Calculations on Mn3VO6 in C2, #5 with r2SCAN+U (remark: the magnetic order is undecided) yield a net moment of 0.0 μB per atom. Calculations on KCuTe in P63/mmc, #194 with HSEsol yield a net moment of 0.0 μB per atom. Calculations on MgNbAu2 in Fm-3m, #225 with r2SCAN meta-GGA yield a net moment of 0.0 μB per atom. Calculations on AgCa2YSe4 in Cmmm, #65 with r2SCAN+rVV10 yield a net moment of 0.0 μB per atom. Calculations on CdFeS2 in I-42d, #122 with r2SCAN meta-GGA yield a net moment of 0.0 μB per atom. Calculations on Rb2TaO3F in I4mm, #107 with HSEsol yield a net moment of 0.0 μB per atom. With DFT (PBE), we obtain for Sm4N2S3 in C2/m, #12 (remark: 4f moments left out) a net moment of 0.0 μB per atom. With r2SCAN meta-GGA, we obtain for SrCu2B2C in I4/mmm, #139 a net moment of 0.0 μB per atom. With r2SCAN+U, we obtain for CoZrBr6 in P21, #4 (remark: the magnetic order is undecided) a net moment of 0.0 μB per atom. With r2SCAN meta-GGA, we obtain for Zr3Sn in P63/mmc, #194 a net moment of 0.0 μB per atom. With r2SCAN meta-GGA, we obtain for Mn3Co4Si in Im-3m, #229 a net moment of 1.6 μB per atom. With r2SCAN meta-GGA, we obtain for LaC6 in P6/mmm, #191 a net moment of 0.0 μB per atom. With r2SCAN meta-GGA, we obtain for Ti2FeCo2Sb2 in P-4m2, #115 a net moment of 0.3 μB per atom. Calculations on Ta2ZnAl3 in R-3m, #166 with r2SCAN meta-GGA yield a net moment of 0.0 μB per atom. With DFT (PBE), we obtain for Sr2PbO4 in Pbam a net moment of 0.0 μB per atom. With DFT (PBE), we obtain for LiPt2Al in Fm-3m, #225 a net moment of 0.0 μB per atom. With r2SCAN+rVV10, we obtain for Eu3PbN in Pm-3m a net moment of 4.0 μB per atom. With r2SCAN meta-GGA, we obtain for NaBO2 in R-3m a net moment of 0.0 μB per atom. With r2SCAN meta-GGA, we obtain for NaGeSbO5 in C2/c a net moment of 0.0 μB per atom. With r2SCAN meta-GGA, we obtain for Hf6Ta2Ni2Al9 in P-6m2, #187 a net moment of 0.1 μB per atom. With r2SCAN+rVV10, we obtain for Ba(OH)Br·2H2O in P4/nmm, #129 a net moment of 0.0 μB per atom. Calculations on Zn2Si2BN5 in C2, #5 with r2SCAN meta-GGA yield a net moment of 0.0 μB per atom. Calculations on Sr3V2Re2O12 in P4/mmm, #123 with r2SCAN+U yield a net moment of 0.0 μB per atom. With r2SCAN meta-GGA, we obtain for CsCr5Te2Se6 in C2/m a net moment of 1.1 μB per atom.